Calculated properties

Calculations on SnAlAgS₄ (I4̄) ((001) biaxial strain, ε∥ = +1.6%, ε⊥ = 0) with PET-OMat-S (machine-learned potential) yield an E_strained − E_unstrained of 2.587 meV per atom and a mean in-plane stress (negative in compression) of 1.050 GPa.
Calculations on Al₂Ga₂PAs₃ (Fmm2) (biaxial ε∥ = -0.75%, (001) plane) with DFT-r2SCAN yield an E_strained − E_unstrained of 1.009 meV per atom and a mean in-plane stress (negative in compression) of -0.981 GPa.
Calculations on zinc-blende aluminum monophosphide (biaxial ε∥ = +0.5%, (110) plane) with WC yield an E_strained − E_unstrained of 0.565 meV per atom and a mean in-plane stress (negative in compression) of 0.879 GPa.
Calculations on fcc Ir (Fm-3m) (+1.6% biaxial strain in the (111) plane) with MEAM (force field) yield an E_strained − E_unstrained of 17.31 meV per atom and a mean in-plane stress (negative in compression) of 11.73 GPa.
Calculations on GaAlIn₂Se₄ (P1) (biaxial ε∥ = -1.6%, (001) plane) with DFT-r2SCAN yield an E_strained − E_unstrained of 2.771 meV per atom and a mean in-plane stress (negative in compression) of -0.989 GPa.
With PET-OMAD-S (machine-learned potential), we obtain for Al₄PAs₃ (R3m) (biaxial ε∥ = +2%, (0001) plane) an E_strained − E_unstrained of 8.346 meV per atom and a mean in-plane stress (negative in compression) of 2.933 GPa.
Calculations on rhombohedral perovskite lanthanum aluminium oxide (strained +2.25% in shear between [11̄00] and [112̄0]) with PBEsol+D3(BJ) yield an E_strained − E_unstrained of 1.511 meV per atom and a shearing stress of 2.446 GPa.
With PET-OMat-S (machine-learned potential), we obtain for Ag10InSn (C2/m) (+3% biaxial strain in the (001) plane, other dimensions held) an E_strained − E_unstrained of 15.21 meV per atom and a mean in-plane stress (negative in compression) of 4.017 GPa.
Calculations on LiYCl4 (C2/m) (-1% uniaxial strain along [010]) with r2SCAN+D3(BJ) yield an E_strained − E_unstrained of 0.406 meV per atom and a uniaxial stress (+ tensile, − compressive) of -0.524 GPa.
Calculations on β-dialuminium titanium pentaoxide (Cmcm) (biaxial ε∥ = +1.5%, (100) plane) with rigid-ion Morse (force field) (remark: doubtful: it relaxed to a cell whose proportions differ from the given one's by over 8%) yield an E_strained − E_unstrained of 2.736 meV per atom and a mean in-plane stress (negative in compression) of 2.749 GPa.
With SevenNet-l3i5+D3(BJ) (machine-learned potential), we obtain for HfS2 (R-3m) (+1% uniaxial strain along [0001]) an E_strained − E_unstrained of 0.329 meV per atom and a uniaxial stress (+ tensile, − compressive) of 0.470 GPa.
Calculations on Cd₅MgS₆ (Cm) (biaxial ε∥ = -1.2%, (010) plane) with DFT-r2SCAN yield an E_strained − E_unstrained of 1.969 meV per atom and a mean in-plane stress (negative in compression) of -1.052 GPa.
With DFT-r2SCAN, we obtain for AlKSiO₄ (I4̄) (biaxial ε∥ = +2.4%, (110) plane) an E_strained − E_unstrained of 5.951 meV per atom and a mean in-plane stress (negative in compression) of 2.519 GPa.
Calculations on Mg₅CaP₄ (P3̄m1) (biaxial ε∥ = +2.4%, (0001) plane) with PBEsol+D3 yield an E_strained − E_unstrained of 10.41 meV per atom and a mean in-plane stress (negative in compression) of 3.265 GPa.
With DFT-PBEsol, we obtain for RbMgAgTe2 (I-4m2) (-1% uniaxial strain along [001]) an E_strained − E_unstrained of 0.300 meV per atom and a uniaxial stress (+ tensile, − compressive) of -0.315 GPa.
Calculations on 2H-CuScO₂ (P6₃/mmc) (-3% axial strain along [11̄00] at fixed cross-section) with rigid-ion Morse (force field) yield an E_strained − E_unstrained of 8.454 meV per atom and a uniaxial stress (+ tensile, − compressive) of -7.235 GPa.